First-principles data

DD-PBE0 on HSE06 geometries run on diamond cubic silicon, Fe_i-H_i, charge 0, spin 3/2, about Cs symmetry, nucleus: Si with 4 Si at 2.34 to 2.42 Å and 1 Fe at 2.49 Å, 2.49 Å from the atom with the most spin (remark: the isotropic part lacks core polarization) finished: isotropic hyperfine constant a(²⁹Si) = 4.14 MHz, A_dip(²⁹Si) (A∥ = A_iso + 2A_dip) = 1.27 MHz